DFT results

Formula, Space group, System, Method, Result
Cu2Ta2Se5, Cmcm, -, r2SCAN+rVV10, magnetic moment per atom 0.00 Bohr magnetons per atom
Sc3VFe5, C2/c, -, DFT-r2SCAN, modulus of rigidity (G) 66 GPa; modulus of elasticity 165 GPa
Mn3O2(OH)2, I213, -, r2SCAN+U, "stabilization energy of the most stable spin configuration found, collinear or not, relative to the trial's own configuration 7.6 meV per magnetic atom; energy lowering due to spin noncollinearity with the structure frozen 9.5 meV per magnetic atom; relative spin angle θ for the closest neighbors that are not collinear 135 °; energy gain of noncollinear order over the lowest collinear state 7.6 meV per magnetic atom; noncoplanar energy gain ΔE vs. the lowest collinear or coplanar spin arrangement 0.0 meV per magnetic atom; energy of the FM state above the lowest magnetic order (collinear or noncollinear) 96 meV per magnetic atom"
Cu₃CdAs₄, I4̄2m, compare: mixture, PBEsol against the same mixture relaxed again, energy above the competing phase assemblage at the GGA-PBEsol level 290 meV atom⁻¹